First-principles data

We ran HSE06 on a neutral Sc vacancy (next to 3 In, 2 Sc and 3 Te) in Sc10In3Te3 (space group P-62m) (32-atom cell) and found that its electronic DOS in a window of about ±0.4 eV centered on the Fermi energy is 0.521 states/eV per atom.
We ran r2SCAN on a substitutional Ag impurity at the Au site in Pd3Au2In3 (space group No. 193) (1 out of 8) and found that its electronic DOS in a window of about ±0.4 eV centered on the Fermi energy is 0.409 states/eV per atom.